Simulation summary

Crystal	Symmetry	Theory	Result
L12 AgAu₃	Pm-3m, No. 221	MACE-MPA-0 (machine-learned potential)	shear modulus (Hill average) 23.45 GPa; Young's modulus (Hill average) 65.96 GPa; energy of mixing from Ag and Au in the Fm-3m structure -41.19 meV/atom
CoNi₃	I4/mmm, No. 139	MEAM (force field)	shear modulus (Hill average) 93.21 GPa; Young's modulus (Hill average) 241.2 GPa; elastic constant C11 272.4 GPa; elastic constant C12 156.9 GPa; elastic constant C13 155.9 GPa; elastic constant C33 272.7 GPa
InGa3Sb2As2	Amm2	PET-OMat-S (machine-learned potential)	shear modulus (Hill average) 28.00 GPa; Young's modulus (Hill average) 70.21 GPa; highest zone-centre vibration of the computed cell 218.7 cm⁻¹; energy of mixing from InGa3Sb4 and InGa3As4 in the Amm2 structure 22.77 meV/atom; Poisson's ratio (Hill average) 0.254; Vickers hardness (empirical estimate) 4.227 GPa
Sr3Ca5In2Bi2	Fmm2	PET-OMat-S (machine-learned potential)	shear modulus (Hill average) 12.19 GPa; Young's modulus (Hill average) 31.52 GPa; highest zone-centre vibration of the computed cell 194.4 cm⁻¹; energy of mixing from Ca4InBi and Sr4InBi in the P4mm structure -16.87 meV/atom; Poisson's ratio (Hill average) 0.292; longitudinal speed of sound in a polycrystal 3.158 km/s
Bi₄Sb₄S₆Te₅Se	Pm, No. 6	SevenNet-0+D3(BJ) (machine-learned potential)	shear modulus (Hill average) 12.43 GPa; Young's modulus (Hill average) 33.95 GPa; highest zone-centre vibration of the computed cell 248.7 cm⁻¹; energy of mixing from Bi2Sb2S3Se3 and Bi2Sb2S3Te3 in the Cm structure 1.678 meV/atom
SiGe₃C₄	P-43m, No. 215	GFN1-xTB (tight binding)	shear modulus (Hill average) 116.1 GPa; Young's modulus (Hill average) 284.7 GPa; energy of mixing from SiC and GeC in the F-43m structure -57.53 meV/atom; Poisson's ratio (Hill average) 0.226; Vickers hardness (empirical estimate) 17.53 GPa; longitudinal speed of sound in a polycrystal 8.054 km/s
HfZr₅	P6/mmm, No. 191	PET-OMAD-S (machine-learned potential)	shear modulus (Hill average) 37.06 GPa; Young's modulus (Hill average) 97.59 GPa; elastic constant C11 163.4 GPa; elastic constant C12 71.56 GPa; elastic constant C13 42.51 GPa; elastic constant C33 160.8 GPa
CdMgZn₂O₄	Amm2, No. 38	MACE-MPA-0+D3(BJ) (machine-learned potential)	shear modulus (Hill average) 23.69 GPa; Young's modulus (Hill average) 65.95 GPa; highest zone-centre vibration of the computed cell 565.0 cm⁻¹; energy of mixing from CdZn3O4 and CdMg3O4 in the Amm2 structure -1.573 meV/atom; Poisson's ratio (Hill average) 0.392; longitudinal speed of sound in a polycrystal 5.156 km/s
Ta2MoN3	R32	MACE-MPA-0 (machine-learned potential)	shear modulus (Hill average) 143.2 GPa; Young's modulus (Hill average) 382.9 GPa; highest zone-centre vibration of the computed cell 484.4 cm⁻¹; energy of mixing from MoN and TaN in the P-6m2 structure 17.85 meV/atom; Poisson's ratio (Hill average) 0.337; longitudinal speed of sound in a polycrystal 6.680 km/s
In₃Al₂P₂As₃	Cm, No. 8	SevenNet-l3i5 (machine-learned potential)	shear modulus (Hill average) 30.94 GPa; Young's modulus (Hill average) 78.94 GPa; Poisson's ratio (Hill average) 0.276; Vickers hardness (empirical estimate) 4.673 GPa; longitudinal speed of sound in a polycrystal 4.769 km/s; transverse speed of sound in a polycrystal 2.655 km/s
Ba2Ti2S5O	I4/mmm	MACE-MPA-0 (machine-learned potential)	shear modulus (Hill average) 43.05 GPa; Young's modulus (Hill average) 108.8 GPa; highest zone-centre vibration of the computed cell 457.6 cm⁻¹; Poisson's ratio (Hill average) 0.263; longitudinal speed of sound in a polycrystal 5.568 km/s; transverse speed of sound in a polycrystal 3.157 km/s
BeCdHg₂Zn₄Se₄Te₄	Fmm2, No. 42	PET-OMat-S+D3(BJ) (machine-learned potential)	shear modulus (Hill average) 19.65 GPa; Young's modulus (Hill average) 52.18 GPa; highest zone-centre vibration of the computed cell 460.1 cm⁻¹; energy of mixing from CdHgZn2Se2Te2 and BeHgZn2Se2Te2 in the Pmm2 structure 2.871 meV/atom
GaVC₂	P3m1, No. 156	PET-OMAD-S (machine-learned potential)	shear modulus (Hill average) 45.69 GPa; Young's modulus (Hill average) 123.9 GPa; elastic constant C11 284.8 GPa; elastic constant C12 190.2 GPa; elastic constant C13 73.83 GPa; elastic constant C33 161.4 GPa
FeNiSi4	R-3m	PET-OMat-S (machine-learned potential)	shear modulus (Hill average) 43.59 GPa; Young's modulus (Hill average) 118.8 GPa; elastic constant C11 209.8 GPa; elastic constant C12 114.2 GPa; elastic constant C13 109.2 GPa; elastic constant C33 214.9 GPa
Ag₂Cu₂Al	R3m, No. 160	MACE-MPA-0 (machine-learned potential)	shear modulus (Hill average) 31.41 GPa; Young's modulus (Hill average) 84.98 GPa; elastic constant C11 144.6 GPa; elastic constant C12 76.31 GPa; elastic constant C13 64.78 GPa; elastic constant C33 163.3 GPa
NaLiTaNbO₆	R3, No. 146	MACE-MPA-0+D3(BJ) (machine-learned potential)	shear modulus (Hill average) 66.49 GPa; Young's modulus (Hill average) 167.4 GPa; elastic constant C11 210.0 GPa; elastic constant C12 62.61 GPa; elastic constant C13 71.90 GPa; elastic constant C33 207.9 GPa